Calculated properties

Formula & Theory & Remark & Result \\
\hline
one Re atom on suspended single-layer 1H-WS2 with a vacancy cluster of one W plus three nearest-neighbour S atoms, cut from the top face & r2SCAN+rVV10 & not checked against measurements; the atom falls into the opening, which then holds it; leaving the opening costs more & barrier to pass through the sheet from where it lands (from above) 0.00 eV; barrier to pass through the sheet from where it lands (from below) 0.00 eV \\
single Cl atom on a freestanding 1H-MoS2 monolayer with one S vacancy in the top surface & rev-vdW-DF2 on r2SCAN+rVV10 geometries & r2SCAN+rVV10 missed the one such barrier measured; bonds of the sheet break open; new bonds form within the sheet; the guest pulls one of the sheet's atoms from its place; the atom probably desorbs more easily than it passes; partly strain, at r2SCAN+rVV10's lattice constant & barrier to pass through the sheet from where it lands (from above) 6.46 eV; barrier to pass through the sheet from where it lands (from below) 4.32 eV \\
individual Re atom on a free-standing 1H-WSe2 monolayer in which O occupies one Se site of the upper Se plane & RPBE on r2SCAN+rVV10 geometries & not checked against measurements; a trap on the path costs more to leave; leaving the opening costs more & barrier to pass through the sheet from where it lands (from above) 0.38 eV; barrier to pass through the sheet from where it lands (from below) 1.57 eV \\
one N atom on substrate-free graphene with a hexagonal six-vacancy cluster and O_C substitutions at its 6 rim sites & HSE06-D3(BJ) on r2SCAN+rVV10 geometries & r2SCAN+rVV10 missed the one such barrier measured; bonds of the sheet break open; only between two bound sites, not for getting free; leaving the opening costs more; partly strain, at r2SCAN+rVV10's lattice constant & barrier to pass through the sheet from where it lands 0.45 eV; barrier to pass through the sheet from its deepest site 1.47 eV \\